strontium calcium platinum oxide Sr3CaPtO6 (space group R-3c) | DFT-r2SCAN | F_vib including zero-point energy at 50 K: 55 meV per atom | F_vib including zero-point energy at 100 K: 53 meV per atom | F_vib including zero-point energy at 200 K: 42 meV per atom | F_vib including zero-point energy at 298 K: 22 meV per atom | F_vib including zero-point energy at 600 K: -75 meV per atom | F_vib including zero-point energy at 1000 K: -262 meV per atom
manganese chromium vanadium selenide MnCrVSe4 (space group Cm) | DFT-r2SCAN | F_vib including zero-point energy at 50 K: 29 meV per atom | F_vib including zero-point energy at 100 K: 25 meV per atom | F_vib including zero-point energy at 200 K: 6 meV per atom | F_vib including zero-point energy at 298 K: -25 meV per atom | F_vib including zero-point energy at 600 K: -161 meV per atom | F_vib including zero-point energy at 1000 K: -402 meV per atom
CaB12H12 (calcium closo-dodecaborate) (space group C2/c) | DFT-r2SCAN | F_vib including zero-point energy at 50 K: 189 meV per atom | F_vib including zero-point energy at 100 K: 189 meV per atom | F_vib including zero-point energy at 200 K: 185 meV per atom | F_vib including zero-point energy at 298 K: 180 meV per atom | F_vib including zero-point energy at 600 K: 144 meV per atom | F_vib including zero-point energy at 1000 K: 57 meV per atom
Cu2ZnSnSeS3 (space group P1) | DFT-r2SCAN | F_vib including zero-point energy at 50 K: 33 meV per atom | F_vib including zero-point energy at 100 K: 29 meV per atom | F_vib including zero-point energy at 200 K: 10 meV per atom | F_vib including zero-point energy at 298 K: -20 meV per atom | F_vib including zero-point energy at 600 K: -153 meV per atom | F_vib including zero-point energy at 1000 K: -389 meV per atom